First-principles data

Task: estimate the HISS result for the PbSnSe₂ (112̄0) surface (R3̄m, No. 166) (4.3 Å film).
Answer: calculated electronic band gap 1.96 eV

Task: estimate the BEEF-vdW result for the CaSc₄Ni₅ (110) surface (P4/mmm, No. 123) (9.0 Å film) (remark: doubtful: it includes the strain energy of another functional's geometry).
Answer: surface energy σ 1.20 J/m²

Task: estimate the LAK result for a substitutional Pb impurity at the Ge site in CaMnGe₂O₇ (C2, No. 5) (1 in 6).
Answer: total spin moment per cell 9 μ_B and highest spin magnetic moment among all atomic sites 2.856 μ_B

Q: What does HSE06 hybrid DFT give for a substitutional P impurity at the N site (site 7 of 7) in V₂W₆CN₇ (P3m1, No. 156) (14.3% P)?
A: The DOS near E_F (about ±0.4 eV) is 0.329 states/eV per atom.

Task: estimate the r2SCAN meta-GGA result for the (110) surface of Co4Pt5Ni (P4/mmm) (7.5 Å film).
Answer: DOS near E_F (about ±0.2 eV) 0.949 states/eV per atom, spin polarization near the Fermi level -55.30 % and highest spin magnetic moment among all atomic sites 2.276 μ_B

Q: What does DFT (PBEsol) give for a neutral Au vacancy (2-fold site) in ScAuOSe (P21) (32-atom cell) (remark: doubtful)?
A: The calculated largest gap near E_F is 1.154 eV.

Q: What does DFT (PBEsol) give for a neutral vacancy on the O sublattice (1-fold site) in SiBi₃O₇ (P6₃, No. 173) (44-atom cell, from the pure elements)?
A: The E_f is 2.20 eV.

Q: What does SevenNet-0 (machine-learned potential) give for ordered AlP₀.₂Sb₀.₈ (I4̄, No. 82)?
A: The bulk modulus is 56 GPa.

Task: estimate the r2SCAN+SOC result for a neutral Ti vacancy in Ti2TaB6 (P-31m) (54-atom cell, from the pure elements) (remark: doubtful: it includes the strain energy of another functional's geometry).
Answer: E_f 3.53 eV

Q: What does r2SCAN+rVV10 give for P substituting for Te (site 1 of 4) in GeSc2Te4 (R3m) (25% P)?
A: The DOS near E_F (about ±0.4 eV) is 0.242 states/eV per atom.

Q: What does r2SCAN meta-GGA give for the (010) surface of InGa3N2As2 (Cm) (9.0 Å film)?
A: The surface energy σ is -0.16 J/m².

Task: estimate the r2SCAN meta-GGA result for a neutral Ti vacancy in MgTiPd (P4/nmm) (54-atom cell, from the pure elements) (remark: doubtful).
Answer: E_f 3.50 eV

Task: estimate the HSE06 hybrid DFT result for a neutral Ti antisite on the Mo site (next to 6 Mo and 2 Ti) in TiMo₃ (Cmmm, No. 65) (36-atom cell).
Answer: DOS near E_F (about ±0.4 eV) 0.663 states/eV per atom

Q: What does BEEF-vdW give for Ta2V3Rh (P63/mmc)?
A: The DOS near E_F (about ±0.4 eV) is 0.999 states/eV per atom.

Task: estimate the r2SCAN+SOC result for a substitutional Ti impurity at the Hf site (site 1 of 2) in Hf₂InTe₄ (P2/m, No. 10) (1 in 8).
Answer: DOS near E_F (about ±0.4 eV) 0.462 states/eV per atom

Task: estimate the DFT (PBEsol) result for In₄Ga₂Sb₅P (C2, No. 5).
Answer: formation enthalpy 0.02 eV per atom

Q: What does r2SCAN meta-GGA give for a neutral vacancy on the Al sublattice (site 3 of 4) in Ga₄Al₄AsSb₇ (P1, No. 1) (32-atom cell, from the pure elements) (remark: doubtful)?
A: The E_f is 2.77 eV.

Task: estimate the r2SCAN+SOC result for the (110) surface of MgRhSb (F-43m) (13.1 Å film).
Answer: DOS near E_F (about ±0.2 eV) 0.567 states/eV per atom

Task: estimate the HSE06 hybrid DFT result for a neutral vacancy on the Nb sublattice (site 2 of 3) in Nb₁₀Si₇ (P3̄1m, No. 162) (34-atom cell) (remark: doubtful: the average over energy may be far from the value at the Fermi level itself, and can even change the other way).
Answer: DOS near E_F (about ±0.4 eV) 0.380 states/eV per atom

Task: estimate the DFT (PBEsol) result for the (100) surface of BaMgGaSn2 (I-4m2) (7.0 Å film).
Answer: DOS near E_F (about ±0.2 eV) 0.494 states/eV per atom

Task: estimate the DFT (PBEsol) result for the ordered Rb₀.₅Li₀.₅Cl (100) surface (Cmcm, No. 63) (4.1 Å film).
Answer: surface energy σ 0.21 J/m²

Q: What does SevenNet-0 (machine-learned potential) give for Co5Ag3 (Imm2)?
A: The bulk modulus is 142 GPa.

Task: estimate the r2SCAN meta-GGA result for HfNi2Cu (I4/mmm).
Answer: a-axis length 3.782 Å, c 7.288 Å, volumetric mass density 11.45 g/cm3, average nearest-neighbor distance 2.626 Å and shortest interatomic distance d_min 2.626 Å

Task: estimate the PBEsol+SOC result for UPdSn (P6₃/mmc, No. 194).
Answer: net spin moment 0.78 μ_B/atom